First-principles data

We ran r²SCAN on cubic Li4O4Ti (P-43m, #215) and found that its net magnetization is 0.0 μB per atom. We ran r²SCAN+rVV10 on trigonal As2Cl9Rb3 (P-3m1, #164) and found that its net magnetization is 0.0 μB per atom.